| Crystal | Symmetry | Method | Result | lab value |
|---|---|---|---|---|
| Cd6Te5Se | I222 | DFT-PBEsol | mass density 6.554 g/cm3; mean distance to the closest neighbouring atom 2.764 Å; lattice parameter a 4.511 Å; unit-cell parameter b 7.695 Å; c-axis length 20.31 Å; average distance from Te to its 4 nearest neighbors 2.832 Å | - |
| In2Ce3LaGe4 | Amm2 | DFT-PBEsol | mass density 7.536 g/cm3; mean distance to the closest neighbouring atom 2.795 Å; lattice parameter a 4.340 Å; unit-cell parameter b 10.41 Å; c-axis length 10.53 Å; average distance from La to its 15 nearest neighbors 3.466 Å | - |
| Pd6ScY3Mg2 | I4mm | DFT-r2SCAN | mass density 7.260 g/cm3; mean distance to the closest neighbouring atom 2.873 Å; lattice parameter a 4.798 Å; c-axis length 19.85 Å; average distance from Sc to its 14 nearest neighbors 3.108 Å; average distance from Y to its 14 nearest neighbors 3.154 Å | - |
| Cd4Te2SSe | Cm | DFT-HSE06 | mass density 5.445 g/cm3; mean distance to the closest neighbouring atom 2.660 Å; lattice parameter a 16.44 Å; unit-cell parameter b 4.454 Å; c-axis length 7.691 Å; lattice angle β of the conventional cell 117.9 deg | - |
| Pb2Sn4CdHgTe8 | Fmmm | DFT-r2SCAN | mass density 7.233 g/cm3; mean distance to the closest neighbouring atom 3.114 Å; lattice parameter a 8.951 Å; unit-cell parameter b 12.76 Å; c-axis length 17.87 Å; average distance from Hg to its 6 nearest neighbors 3.149 Å | - |
| Ga4Ru4CaSr7 | R3m | DFT-r2SCAN | mass density 4.270 g/cm3; mean distance to the closest neighbouring atom 2.845 Å; lattice parameter a 8.551 Å; c-axis length 24.63 Å; average distance from Sr to its 6 nearest neighbors 3.241 Å; average distance from Ca to its 6 nearest neighbors 3.107 Å | - |
| Ag4Sr2TeS3 | Amm2 | DFT-HSE06 | mass density 5.940 g/cm3; mean distance to the closest neighbouring atom 2.809 Å; lattice parameter a 5.786 Å; unit-cell parameter b 5.724 Å; c-axis length 14.02 Å; average distance from Te to its 4 nearest neighbors 2.847 Å | - |
| WTaZrHfSi2 | Pmn21 | DFT-r2SCAN | mass density 11.15 g/cm3; mean distance to the closest neighbouring atom 2.617 Å; lattice parameter a 3.553 Å; unit-cell parameter b 6.955 Å; c-axis length 8.323 Å; average distance from Hf to its 4 nearest neighbors 2.762 Å | - |
| Pb3ZnZr5 | P63/mcm | DFT-r2SCAN | mass density 9.562 g/cm3; mean distance to the closest neighbouring atom 2.879 Å; lattice parameter a 8.774 Å; c-axis length 5.955 Å; average distance from Zn to its 8 nearest neighbors 2.802 Å | - |
| Al3TiZr4 | Fmmm | DFT-r2SCAN | mass density 5.215 g/cm3; mean distance to the closest neighbouring atom 2.943 Å; lattice parameter a 6.299 Å; unit-cell parameter b 7.848 Å; c-axis length 12.72 Å; average distance from Ti to its 12 nearest neighbors 3.036 Å | - |
| NiPdGe2 | Pmn21 | DFT-r2SCAN | mass density 8.707 g/cm3; mean distance to the closest neighbouring atom 2.412 Å; average distance from Ni to its 10 nearest neighbors 2.652 Å; average distance from Pd to its 10 nearest neighbors 2.665 Å | - |
| Al3Ga3InN7 | Cm | DFT-r2SCAN | mass density 5.191 g/cm3; mean distance to the closest neighbouring atom 1.918 Å; lattice parameter a 22.88 Å; unit-cell parameter b 3.184 Å; c-axis length 4.505 Å; lattice angle β of the conventional cell 101.4 deg | - |
| GdPd2GaSi2 | Cmmm | DFT-PBEsol | mass density 8.381 g/cm3; mean distance to the closest neighbouring atom 2.620 Å; lattice parameter a 5.215 Å; unit-cell parameter b 9.222 Å; c-axis length 4.087 Å; average distance from Ga to its 8 nearest neighbors 2.619 Å | - |
| In4AgCuSb2Se4 | C222 | DFT-r2SCAN | mass density 5.652 g/cm3; mean distance to the closest neighbouring atom 2.592 Å; lattice parameter a 6.233 Å; unit-cell parameter b 17.98 Å; c-axis length 6.239 Å; average distance from Cu to its 4 nearest neighbors 2.435 Å | - |
| Y2Si2O7 | P43212 | DFT-HSE06 | mass density 4.300 g/cm3; mean distance to the closest neighbouring atom 1.732 Å; lattice parameter a 6.643 Å; c-axis length 12.11 Å; average distance from Si to its 4 nearest neighbors 1.636 Å | Y2Si2O7 (phase not stated): density 4.06 g/cm³ |
| CuNaP6O16 | C2/m | DFT-HSE06 | mass density 2.984 g/cm3; mean distance to the closest neighbouring atom 1.568 Å; lattice parameter a 16.82 Å; unit-cell parameter b 4.828 Å; c-axis length 7.661 Å; lattice angle β of the conventional cell 109.0 deg | - |
| Nb4Sr5O15 | P-3m1 | DFT-HSE06 | mass density 5.475 g/cm3; mean distance to the closest neighbouring atom 2.047 Å; lattice parameter a 5.653 Å; c-axis length 11.51 Å; average distance from Sr to its 12 nearest neighbors 2.839 Å | Nb4Sr5O15 (phase not stated): density 5.49 g/cm³ (from XRD lattice parameters) |
| PtHf2TiSe8 | P2/m | r2SCAN+D3(BJ) | mass density 7.236 g/cm3; mean distance to the closest neighbouring atom 2.571 Å; lattice parameter a 6.267 Å; unit-cell parameter b 3.693 Å; c-axis length 12.21 Å; lattice angle β of the conventional cell 90.64 deg | - |
| rock-salt YSb | Fm-3m | DFT-PBEsol | mass density 6.115 g/cm3; mean distance to the closest neighbouring atom 3.058 Å; average distance from Y to its 6 nearest neighbors 3.058 Å | density 5.97 g/cm³ (cubic) |
| Bi2Li3Na2Cs | P3m1 | DFT-PBEsol | mass density 4.041 g/cm3; mean distance to the closest neighbouring atom 3.033 Å; lattice parameter a 5.108 Å; c-axis length 11.23 Å; average distance from Na to its 6 nearest neighbors 3.164 Å; average distance from Li to its 6 nearest neighbors 3.062 Å | - |
| BiNi2SbP2 | P21 | DFT-r2SCAN | mass density 8.145 g/cm3; mean distance to the closest neighbouring atom 2.401 Å; lattice parameter a 5.922 Å; unit-cell parameter b 5.932 Å; c-axis length 5.923 Å; lattice angle β of the conventional cell 91.51 deg | - |
| GaKTe2 | I-42d | DFT-r2SCAN | mass density 4.151 g/cm3; mean distance to the closest neighbouring atom 2.848 Å; lattice parameter a 7.878 Å; c-axis length 9.385 Å; average distance from K to its 4 nearest neighbors 3.504 Å | - |
| NbTaK2O6 | I4mm | DFT-PBEsol | mass density 5.849 g/cm3; mean distance to the closest neighbouring atom 2.114 Å; lattice parameter a 5.627 Å; c-axis length 8.035 Å; average distance from Nb to its 6 nearest neighbors 1.998 Å; average distance from Ta to its 6 nearest neighbors 1.998 Å | - |
| Nb4Se7S | P3m1 | r2SCAN+D3(BJ) | mass density 6.119 g/cm3; mean distance to the closest neighbouring atom 2.555 Å; lattice parameter a 6.940 Å; c-axis length 6.224 Å; average distance from Se to its 3 nearest neighbors 2.600 Å; average distance from S to its 3 nearest neighbors 2.468 Å | - |